Calculated properties

r2SCAN+rVV10 run on bare Mo(110), reaction MoCl5 → MoCl4* + Cl* at a full inhibitor layer of methanesulfonic acid (bound by MeSO3H → CH3SO3* + ½ H2; 5.9 per nm²), 1.54 nm² cell (remark: the inhibitors move aside, over an unknown barrier) finished: net Bader charge of the reacting Cl atom at the TS = -0.64 e
r2SCAN+rVV10 run on clean (010) facet of α-MoO3, etch step ClF3(g) → ClF2 (on 1 O) + F (on 1 Mo) (ClF3 breaking its Cl-F bond), 1.29 nm² surface cell (remark: the slab may be too thin) finished: Bader charge of the reacting Cl at the TS = 1.31 e, Bader charge of the reacting F at the TS = -0.62 e
r2SCAN+rVV10 run on Ag(111) whose terrace holds 0.9 Cl atoms per nm², etch step *AgCl + *Cl → AgCl2(g) (the Ag is an adatom, and takes Cl from the terrace), 1.15 nm² surface cell (remark: the saddle may be that of another motion) finished: Bader charge of the reacting Cl at the TS = -0.57 e
r2SCAN+rVV10 run on Cu(100) whose terrace holds 5.9 Cl atoms per nm², etch step *CuCl + *Cl → CuCl2(g) (the Cu is an adatom, and takes Cl from the terrace), 1.01 nm² surface cell finished: Bader charge of the reacting Cl at the TS = -0.56 e
r2SCAN+rVV10 run on Re(0001) whose terrace holds 1.0 Cl atoms per nm², etch step *ReCl + *Cl → ReCl2(g) (the Re is an adatom, and takes Cl from the terrace), 1.05 nm² surface cell finished: Bader charge of the reacting Cl at the TS = -0.54 e
r2SCAN+rVV10 run on bare TiN(100) surface, reaction TiCl4 → TiCl3* + Cl* at a full inhibitor layer of bis(dimethylamino)dimethylsilane (bound by SiMe2(NMe2)2 → SiC4H12N* + C2H6N*; 1.1 per nm²), 1.78 nm² supercell finished: net Bader charge of the reacting Cl atom at the TS = -0.73 e
r2SCAN+rVV10 run on (101) surface of α-cristobalite SiO2 with an areal chlorine density of 4.9 nm⁻², reaction Ru(tmm)(CO)3 → Ru(tmm)(CO)2* + CO (Ru(tmm)(CO)3 = tricarbonyl(trimethylenemethane)ruthenium), 1.63 nm² supercell finished: net Bader charge of the reacting Cl atom at the TS = -0.77 e, net Bader charge of the reacting Ru atom at the TS = 0.83 e, net Bader charge of the reacting C atom at the TS = 1.17 e
r2SCAN+rVV10 run on Co(0001) whose terrace holds 1.2 Cl atoms per nm², etch step *Co + *Cl → CoCl(g) (the Co is an adatom, and takes Cl from the terrace), 0.84 nm² surface cell finished: Bader charge of the reacting Cl at the TS = -0.60 e
r2SCAN+rVV10 run on clean Ir(111) slab, etch step HCl(g) → Cl (on 1 Ir) + H (on 1 Ir) (HCl breaking its H-Cl bond), 1.02 nm² surface cell finished: Bader charge of the reacting Cl at the TS = -0.30 e, Bader charge of the reacting H at the TS = 0.31 e
r2SCAN+rVV10 run on Pt(111) whose terrace holds 5.6 Cl atoms per nm², etch step *PtCl3 + *Cl → PtCl4(g) (the Pt is an adatom, and takes Cl from the terrace), 1.07 nm² surface cell (remark: its electronic state is in doubt) finished: Bader charge of the reacting Cl at the TS = -0.33 e
r2SCAN+rVV10 run on Ru(0001) whose terrace holds 1.0 Cl atoms per nm², etch step *RuO + *Cl → RuOCl(g) (the Ru is an adatom, and takes Cl from the terrace), 1.01 nm² surface cell finished: Bader charge of the reacting Cl at the TS = -0.52 e
r2SCAN+rVV10 run on W(110) with 5.3 Cl per nm² on its terrace, etch step *WCl3 + *Cl → WCl4(g) (the W is an adatom, and takes Cl from the terrace), 1.13 nm² cell finished: Bader charge of the reacting Cl at the TS = -0.61 e